Within r2SCAN-D4//ωB97X-D3(BJ), the complex formed between YCl3 and SiH3 prior to the gas-phase abstraction yielding YCl2 and SiH3Cl (S = 1/2) (remark: not checked against measurements) is found to have a H − H(separated reactants) at 298 K of -42.9 kJ/mol. Within rev-vdW-DF2, the reaction SiH2N(CH3)2* → SiHN(CH3)2* + H* on Si-terminated NbSi2(10-12) (remark: this method missed its lab check) is found to have a forward barrier Ea,fwd, referenced to the adsorbed reactant of 0.31 eV. Within DFT (r2SCAN), the (111) surface of ZnS in F-43m (18.7 Å slab, with a stepped cut in a cell of 7.63 × 7.63 Å at 60°, on one of the slab's two faces, for the Zn atom 1.45 Å below the outermost atom) (remark: may depend on the slab's thickness) is found to have a Bader effective charge Q of 1.01 e and a nearest Zn–S separation of 2.367 Å. Within HSE06 on r2SCAN geometries, the intrinsic-type stacking fault on the (111) plane of aluminum antimonide in F-43m, no. 216 (2% in-plane biaxial tension (strain), periodic images 49 Å apart) (remark: not checked against measurements; a shift away from the gap comes only from the repetition) is found to have a theoretical BGN of 0.118 eV, a ΔEv relative to the perfect crystal of -0.005 eV and a conduction band minimum relative to that of the pristine bulk of -0.123 eV. a short-circuited Pt(111)/wurtzite Ga0.67Sc0.33N(0001)/Pt(111) capacitor (8 cation planes thick, ordered alloy with zigzag chains of the rarer cation, fcc Pt strained to fit the film, abrupt single-domain model, at the interface that the polarization points away from) was studied in r2SCAN+rVV10 (remark: not checked against measurements), where its 2D density of N(film)···Pt(electrode) close contacts equals 10.6 per nm², its minimum distance between N in the film and Pt in the electrode equals 2.07 Å, its average N(film)–Pt(electrode) contact distance equals 2.09 Å, its 2D density of Sc(film)···Pt(electrode) close contacts equals 14.1 per nm², its minimum distance between Sc in the film and Pt in the electrode equals 2.67 Å and its average Sc(film)–Pt(electrode) contact distance equals 3.32 Å. A full inhibitor layer of butanoic acid (bound by nPrCOOH + OH* → C4H7O2* + H2O) on methylated a-SiO2 slab modeling SiOCH, bearing 2.8 Si-CH3 groups and 1.4 OH groups per nm² (1.45 nm² surface unit cell, packing density 0.7 molecules/nm²) was studied in r2SCAN+rVV10 (remark: another form might fill its gaps; one patch of a glass that a learned potential made; the slab may have a lower form), where its mean O-Si bond length to the surface equals 1.66 Å, its Bader charge of the largest adsorbed moiety of a molecule, averaged over the molecules equals -0.84 e and its change in the surface-normal dipole moment per cell compared with the uninhibited surface, positive if its positive end is on the vacuum side equals 0.27 e Å. Within harmonic transition-state theory on RPBE//rev-vdW-DF2, the dissociation step *OCCHCO → *CHCO + *CO on the (10-11) facet of Ru is found to have a log10 of the forward rate coefficient in s⁻¹ at 200 °C of 6.9, a log10 of the forward rate coefficient in s⁻¹ at 300 °C of 8.2, a log10 of the forward rate coefficient in s⁻¹ at 400 °C of 9.0 and a common logarithm of the rate constant of the back reaction in s⁻¹ per site, at 300 °C and unit coverages of 2.0. Ti(CH3CH(CH2)CH3)(CH3)Cl2 adsorbed on Al-terminated γ-TiAl(110) was studied in rev-vdW-DF2, where its q_Bader(ads) equals -1.80 e, its ΔΦ upon adsorption (1 adsorbate per 1.37 nm²) equals -0.05 eV and its highest harmonic wavenumber of the adsorbate equals 3015 cm^-1. A Zn atom (bonded to 4 O; 2.86 Å from the defect) at interstitial H (charge -1; as a hydroxyl; nearest metals Zn at 2.4 Å, Ga at 2.5 Å, Ga at 2.7 Å, Zn at 2.9 Å and Zn at 2.9 Å) in amorphous InGaZnO4 was studied in DFT (r2SCAN) (remark: not checked against measurements; a learned potential made the glass; it may ionize in a larger cell; metals trap two of the electrons, and in HSE06 such forms are almost never as stable as charge +1; without the cell's charged background, about 0.2 eV higher per unit of positive charge; with the core hole its sign may differ), where its Zn 1s binding energy shift without final-state effects, relative to the Zn average in the defect-free film equals 0.29 eV and its defect-induced initial-state shift in the Zn 1s binding energy of the same atom equals 0.19 eV. gaseous MoCl5(SH) (name: pentachloro(sulfanyl)molybdenum) was studied in ωB97M-V//ωB97X-D3(BJ) (remark: not checked against measurements), where its ionisation energy (vertical) equals 10.22 eV and its adiabatic ionisation energy to the rearranged cation equals 7.54 eV. C_i–Zn_Si in diamond cubic silicon in Fd-3m, no. 227 (charge -1, spin 1/2, about C2v symmetry, nucleus: Si with 4 Si at 2.34 to 2.36 Å, 5.2 Å from the atom with the most spin, mean of 4 alike) was studied in PBEsol on HSE06 geometries (remark: a lower, rearranged state exists), where its N↑ − N↓ in the atom's Voronoi cell equals 0.013 electrons. Within transition-state theory on RPBE//r2SCAN+rVV10, the reaction SnH3* → SnH* + H2(g) (elimination from an adsorbed fragment; the group's H leaves with one of its own H atoms) at two bonded surface atoms (Ge-SnH3 and Ge-H) on Si(110) surface with its remaining dangling bonds terminated by H (1.25 nm² surface cell) (remark: not checked against measurements; a higher saddle may lie on the way; the surface rearranged as it relaxed) is found to have a log10 of k in 1/s for the activated step at a temperature of 400 °C of 4.1, a log10 of k in 1/s for the activated step at a temperature of 600 °C of 6.2, a log10 of k in 1/s for the activated step at a temperature of 800 °C of 7.5 and a log10 of k in 1/s for the activated step at a temperature of 1000 °C of 8.4. ZB Ga0.75Sc0.25N containing 12.5% lanthanum (cation basis) (zero stress, one Ga30Sc12La6N48 special quasirandom structure (SQS)) was studied in r2SCAN+rVV10 (remark: not checked against measurements), where its total energy relative to the wurtzite structure equals 55.1 meV per formula unit. Within PBE0-D3(BJ)/SMD//B3LYP-D4 with 12 explicit outer waters, the aqueous equilibrium [Ag(CN)2]⁻ + CN⁻ ⇌ [Ag(CN)3]²⁻ (ligand, in any protonation state: cyanide) (remark: the same calculation in ωB97M-V/SMD missed its lab check; the method's mean absolute error on like measurements is 2.2 log units) is found to have a log stability constant (log₁₀ K) at 25 °C of 3.1. the gas-phase dissociation AlMe2(vinyl)⁺ → AlMe(vinyl) + CH3⁺ was studied in ωB97M-V//ωB97X-D3(BJ) (remark: not checked against measurements), where its ΔE_diss(0 K) equals 4.57 eV. The recoil ejection of O from the surface of bare wurtzite ZnO(10-10) (1.34 nm² slab at 0 K, outermost O launched along the outward normal, 3 bonds to substrate Zn) was studied in HSE06 on r2SCAN geometries (remark: not checked against measurements), where its energy required to fully detach neutral O without re-optimisation of any atomic positions equals 6.00 eV. A Bi-on-Al substitution in w-aluminum nitride was studied in DFT (r2SCAN), where its number of unpaired electrons in the +2 charge state equals 0.0, its number of unpaired electrons in the +1 charge state equals 1, its number of unpaired electrons in the 0 charge state equals 0.0, its number of unpaired electrons in the -1 charge state equals 1, its number of unpaired electrons in the -2 charge state equals 0.0 and its local magnetic moment on the Bi atom in charge state +1, within its PAW sphere equals 0.06 Bohr magnetons. Within rev-vdW-DF2, WO2F* → WOF* + O* on W(110) is found to have a TS W···O distance (bond cleavage) of 3.09 Å, a magnitude of the imaginary frequency at the transition state in the rigid-slab approximation of 172 cm^-1, a net Bader charge on the adsorbate in the activated complex of -1.62 e and a ΔZPE‡ (forward) of -0.01 eV. Within detailed balance with unit sticking on optB88-vdW//rev-vdW-DF2, CH2CHCCH* on Mo(111) (remark: the same calculation in rev-vdW-DF2 missed its lab check on binding energies) is found to have a log10(kd/s⁻¹) for desorption at 200 °C of -21.8, a log10(kd/s⁻¹) for desorption at 300 °C of -14.6 and a log10(kd/s⁻¹) for desorption at 400 °C of -9.7. Within LAK on r2SCAN geometries, an In atom (neighbours O at 2.14, 2.15, 2.16, 2.17, 2.21 and 2.27 Å; nearest metal Zn at 3.20 Å; 4.55 Å from the defect) at an O vacancy (charge +1; the missing O was bonded to 2 In and 2 Zn; nearest metals In at 1.9 Å, Zn at 2.2 Å, In at 2.3 Å, Zn at 2.6 Å and In at 3.4 Å) in amorphous indium gallium zinc oxide with an atomic ratio of In:Ga:Zn = 4:2:3 (remark: not checked against measurements; a learned potential made the glass; the isotropic part lacks core polarization; this form is never the stable one in HSE06) is found to have an isotropic part of the ¹¹⁵In hyperfine tensor of 33.8 MHz, a ¹¹⁵In hyperfine interaction along the principal axis of weakest coupling of 31.5 MHz, an intermediate-magnitude principal value of the ¹¹⁵In hyperfine tensor of 31.8 MHz and a ¹¹⁵In hyperfine coupling tensor principal component (largest in magnitude) of 37.9 MHz. Rh3Li in Imm2, no. 44 (r2SCAN-optimized geometry with lattice parameters a < c < b) was studied in hybrid DFT (HSE06), where its specific Sharvin conductance, (111) plane equals 1.30 ×10¹⁵ S/m². A Cl_O center in sinoite (disilicon dinitride oxide) was studied in DD-RSH-CAM (remark: the carriers may be the host's own; the host's gap may be too wide; this method missed its lab check), where its transition level (+/−) above Ev equals 5.24 eV and its transition level (+/−) below Ec equals 2.87 eV. A Cd_Ga center in hexagonal gallium nitride was studied in r2SCAN with HSE06 band edges (remark: may be too deep; the host's gap may be too narrow; this method missed its lab check), where its acceptor level (0/−) above Ev equals 0.79 eV and its acceptor level (0/−) below Ec equals 2.42 eV. In experiments on GaN (P63mc), the defect level above the valence band is 550 meV (for Cd, acceptor). tellurium-doped InP (F-43m) with a dopant concentration of 7.3×10²⁰ atoms/cm³ (3.7% of the phosphorus replaced) (neutral dopants in a periodic supercell, lattice constants fixed at the undoped r2SCAN+rVV10 values, without SOC) was studied in TASK on r2SCAN geometries (remark: not checked against measurements), where its band velocity at the Fermi surface normalized to the undoped band's (corrected for the dopant array's band folding) equals 1.01, its spectral weight retained by the unfolded band at EF equals 98 %, its Te contribution to the band at the Fermi level equals 1.5 % and its site-projected band weight at the Fermi surface (replaced atom, before doping) equals 1.6 %.